- amorphous HfO2 with 6.7 OH per nm², Al atom (bonded to 3 C, and to O of the surface) of intact adsorbed AlMe3, coverage 0.84 per nm²: HSE06 ΔSCF on r²SCAN+rVV10 geometries (remark: its lab check passed, but had no case like this; one small patch, and a learned potential made the glass; its calibration, in a metal, may not carry over; a bond of the surface opens) Al 2p3/2 binding energy (referenced to the vacuum level of the adsorbate-free surface, calibrated to one measured line) 77.14 eV
- wurtzite GaN with Zn on 16.7% of the cation sites and Hf on 16.7% of the cation sites, (0001) film at 0% biaxial strain, one quasi-random Ga32Zn8Hf8N48 cell: r²SCAN+rVV10 average Bader charge of Ga 1.65 e, average Bader charge of Zn 1.11 e, average Bader charge of Hf 2.33 e, average Bader charge of N -1.68 e
- gas-phase dissociative ionization e⁻ + SiF3(dmae) → SiF2(dmae)⁺ + F + 2 e⁻, dmae: 2-dimethylaminoethoxo: r²SCAN-D4//ωB97X-D3(BJ) (remark: not checked against measurements) thermochemical onset at 0 K 11.62 eV
- the reaction SiI3N(CH3)2* → N(CH3)2* + SiI3* on Si-terminated C49-TiSi2(021) (axes a < c < b): harmonic transition-state theory on optB88-vdW//rev-vdW-DF2 (remark: the same calculation in rev-vdW-DF2 missed its lab check on barriers; the surface itself rearranges; an adsorbate has partly split; only an estimate, as no saddle converged) log₁₀(k_−1/s⁻¹), reverse step, per site with θ = 1 for each reacting adsorbate, T = 300 °C -7.5
- hydrogen interstitial defect in amorphous In-Ga-Zn oxide of metal composition In:Ga:Zn = 1:3:2, site average: HSE06 + transition-state theory with r²SCAN prefactors (remark: a learned potential made the glass; not checked against measurements) log₁₀ Γ (Γ in s⁻¹), minimum-barrier O-to-O proton hop, charge +1, T = 100 °C 4.7, log₁₀ Γ (Γ in s⁻¹), minimum-barrier O-to-O proton hop, charge +1, T = 250 °C 7.0, log₁₀ Γ (Γ in s⁻¹), minimum-barrier O-to-O proton hop, charge +1, T = 400 °C 8.3
- gas-phase dissociation Mg(OH)(OtBu) → Mg(OH) + OtBu: PBE0-D3(BJ)//ωB97X-D3(BJ) (remark: not checked against measurements) energy required to break the bond at T = 0 K 3.86 eV
- Ni(CH2CHCH)* ⟶ Ni* + CH2CHCH* dissociation on the mixed Al/Ni-terminated (110) facet of NiAl: r²SCAN+rVV10//rev-vdW-DF2 (remark: this method puts whole depositions too far uphill) surface reaction energy ΔE, each adsorbate in its own cell 0.56 eV
- near-interfacial V_O defect with one N atom added, a-SiO2 on a-InGaZnO4, model #2, depth in a-SiO2 = 5.7 Å, relative to interface 1: r2SCAN meta-GGA (remark: one site in one model; one charge is only metastable; the same calculation in HSE06 missed its lab check) (+1/0) charge transition level above the VBM of amorphous InGaZnO4 -1.21 eV, (0/-1) charge transition level above the VBM of amorphous InGaZnO4 1.67 eV
- bilayer of α-In2Se3-type In2S3 (fourfold side down) in AbBcA BcCaB stacking, stacking order: bottom → top, anions: uppercase: r²SCAN+rVV10 (remark: not checked against measurements; rough, as the gap is nearly or fully closed; a layer's own planes slip at some shifts, so it may keep its form only by symmetry) electrostatic potential difference (vacuum above minus vacuum below) -3170.4 mV, net electron gain of the top layer from the bottom layer -2.42 ×10¹² cm⁻²
- amorphous InGaZnO4 of low density (4.75 g/cm³), Ga atom (neighbours O at 1.80, 1.86 and 1.88 Å; nearest metal Zn at 2.79 Å; 1.78 Å from the defect) with the most spin in its sphere at an O vacancy (charge +1; the missing O was bonded to 2 In and 1 Ga; nearest metals Ga at 1.8 Å, In at 2.3 Å, In at 2.6 Å, Zn at 2.7 Å and Ga at 3.1 Å): HSE06 on r²SCAN geometries (remark: a learned potential made the glass; this form is never the stable one in HSE06) s-like net spin within the atom's PAW radius 0.094 electrons, p spin population ρp inside the atom's PAW sphere 0.100 electrons, d-projected spin population within the atomic PAW sphere 0.009 electrons
- pristine W(110), inhibitor layer of 1-octanethiol (bound by OctSH → C8H17S* + ½ H2), 1.48 nm² supercell: optB88-vdW//r²SCAN+rVV10 (remark: r2SCAN+rVV10 missed its lab check on layers' densities and losses) θ_sat, until sites run out or further molecules gain over 2.0 eV less than the first 6.1 molecules per nm²
- GaF3(01-12) with one added GaF3 unit, reaction GaCl2* + F* + SiCl4(g) → GaCl3* + SiFCl3(g) at the added Ga atom (originally bonded to 6 F), 2.01 nm² cell: rev-vdW-DF2//r²SCAN+rVV10 (remark: not checked against measurements) energy of reaction for ligand uptake -0.58 eV